Computed values

| Formula | Space group | System | Functional | Result |
|---|---|---|---|---|
| Pt₂TlSn | Pmmn | - | DFT-r2SCAN | width of hyperbolic range 0.00 eV; mean interband ε2 from 800 to 2500 nm 22 |
| ScSnF₅ | Immm | - | DFT-r2SCAN | theoretical least direct gap with spin-orbit coupling 4.15 eV |
| Co₂Ni₆Ir | C2/m | Ir-193 Moessbauer spectrometry | DFT-r2SCAN | isomer shift against Ir metal (Ir) 0.95 mm/s |
| NaV₃Br₈ | R3̄m | - | DFT-HSE06 | theoretical least direct gap 0.50 eV |
| TiRhGa | P6₃/mmc | - | DFT-r2SCAN | reflectance (450 nm) 54 %; reflectance (550 nm) 57 %; reflectance (633 nm) 57 %; reflectance (650 nm) 57 % |
| Pt₅RhSe₁₂ | C2/m | - | r2SCAN+rVV10 | nearest neighbours (Rh–Se) 2.49 Å; nearest neighbours (Pt–Se) 2.51 Å |
| V₂RuGe | P2₁/m | - | DFT-r2SCAN | electrons per atom (filled shells, V 3d) 4.0; band centre from the Fermi level (filled shells, V 3d) -1.81 eV; electrons per atom (filled shells, Ru 4d) 7.4; band centre from the Fermi level (filled shells, Ru 4d) -3.02 eV; electrons per atom (filled shells, Ge 4s) 1.3; band centre from the Fermi level (filled shells, Ge 4s) -9.96 eV |
| CoNi₂Pt | Pmm2 | - | DFT-r2SCAN | magnetisation 0.95 T; spin polarisation at Fermi level -70 % |
| Mg₆ZnIn₅ | P2/m | - | DFT-r2SCAN | elastic constant (C11) 72.9 GPa; elastic constant (C12) 34.2 GPa; elastic constant (C13) 40.2 GPa; elastic constant (C22) 79.2 GPa; elastic constant (C23) 32.4 GPa; elastic constant (C33) 73.6 GPa |
| BaRh₄Se₈ | C2/m | - | r2SCAN shifted to the HSE06 gap | theoretical onset above band gap 0.42 eV; onset of direct absorption at 10 per μm 1.60 eV; direct absorption at 589 nm 30 per μm; efficiency of an ideal solar cell 0.5 μm thick by direct absorption 20.2 % |
| Rb2LiInH6 | Fm-3m | - | DFT-r2SCAN | energy of formation -0.21 eV/atom |
| PuOsB4 | Cmmm | - | DFT-r2SCAN | plasma frequency 1.62 eV; rms Fermi velocity 1.71 ×10⁵ m/s; resistivity times mean free path 40.9 ×10⁻¹⁶ Ω m²; lowest plasma frequency 1.30 eV; highest plasma frequency 1.76 eV; resistivity times mean free path along best axis 27.0 ×10⁻¹⁶ Ω m² |
| CsZnPuCl₆ | P312 | - | r2SCAN+U | energy above hull 55 meV/atom; density 3.49 g/cm³ |
| Ba₃ZnMo₂O₉ | C2 | - | r2SCAN+U | mean Bader charge (Ba) 1.60 e; mean Bader charge (Zn) 1.40 e; mean Bader charge (Mo) 2.59 e; mean Bader charge (O) -1.26 e |
| C₆H₉ClCuN₂O₄ | P1̄ | - | r2SCAN+rVV10 | elastic constant (C11) 23.0 GPa; elastic constant (C12) 14.7 GPa; elastic constant (C13) 16.2 GPa; elastic constant (C22) 84.7 GPa; elastic constant (C23) 18.6 GPa; elastic constant (C33) 28.7 GPa |
| La₂Ru₂Al₃ | C2/m | - | DFT-r2SCAN | interband ε2 (3 eV) 14; interband ε2 (5 eV) 6.9 |
| Gd2CdS4 | Fd-3m | - | r2SCAN+rVV10 | electron density of states mass 0.27 m_e; effective density of conduction states at 300 K 3.6e+18 per cm³; distance to the next conduction band of its spin 1.11 eV; hole mass 1.2 m_e; hole density of states mass 2.6 m_e; effective density of valence states at 300 K 1e+20 per cm³ |
| Y₃Pd₂CuAl₃ | P6̄2m | - | DFT-r2SCAN | energy of formation -0.77 eV/atom |
| BaNd2ZnS5 | I4/mcm | - | r2SCAN shifted to the HSE06 gap | refractive index at 589 nm (across c) 2.66; refractive index at 589 nm (along c) 2.62 |
| La₁₁Pt₄Ga₉ | Cmmm | - | DFT-r2SCAN | nearest neighbours (Ga–Ga) 2.82 Å; nearest neighbours (Pt–Ga) 2.85 Å; nearest neighbours (La–Pt) 2.92 Å; nearest neighbours (La–Ga) 3.26 Å |
| Ag₃RhBr₂F₆ | C2/m | - | DFT-HSE06 | theoretical band gap 0.00 eV |
| Ba₂ZnAs₂ | Cmc2₁ | - | r2SCAN+rVV10 | energy of formation -1.14 eV/atom |
| C10H8Cl2N2O2 | Cc | - | r2SCAN+rVV10 | hole mass (along b) 11 m_e; hole mass (at 18° from a) 22 m_e; hole mass (at 18° from the normal to the ab plane) 42 m_e |
| Pd₂Cu₄Au₅ | P1̄ | - | DFT-r2SCAN | states at the Fermi level 0.28 per eV per atom |